gamma-molybdenum monocarbide / r²SCAN / V/N: 10.3 A^3/atom
BaB2C2 (space group I4/mcm, #140) / DD-r²SCANH with spin-orbit coupling / difference between the lowest direct and fundamental band gaps (E_dir − Eg) in DD-r2SCANH: 0.27 eV
Ni2(SeO3)F2 (space group Pnma, #62) / r²SCAN+U / V/N: 11.7 A^3/atom
Ba2ErRuO6 (space group Fm-3m), (210) surface / r²SCAN / surface energy σ: 1.39 J/m²
potassium aurate (space group Pmmm, #47) / r²SCAN / formation energy: -0.91 eV per atom
CsLiSiTe3 (space group C2221) / r²SCAN+rVV10 / net magnetization: 0.00 μB per atom
(1 0 6)-oriented HfTa7SbTeO25 surface (space group Amm2, #38) / r²SCAN (remark: may be polar) / surface energy σ: 1.01 J/m²
NaBaMgGaSe4 (space group I-4, #82) / GGA-PBEsol / crystallographic density Dx: 4.45 g/cm³ / E_compound − E_competing phases: 30 meV per atom
SrB5C (space group P4mm, #99) / r²SCAN, for the best-conducting or the mean polarisation / lowest plasmon energy for the electric field along the most conductive direction or averaged over directions: 2.20 eV
SrAl2GeO6 (space group R-3) / r²SCAN / crystallographic density Dx: 4.20 g/cm³ / E_compound − E_competing phases: 49 meV per atom / cohesive energy (E_coh): 5.87 eV per atom
indium(III) selenide (space group Cm, #8), carriers: both / HSE06 / smallest HSE06-calculated vertical energy distance from the hole band to the next band near the VB edge: 0.08 eV / electron–hole directional contrast (HSE06): 33.0 / average effective mass of the heavier carrier (HSE06): 0.81 m_0
Ti10O13N3 (space group Cm, #8) / r²SCAN, for the best-conducting or the mean polarisation / lowest plasmon energy for the electric field along the most conductive direction or averaged over directions: 1.89 eV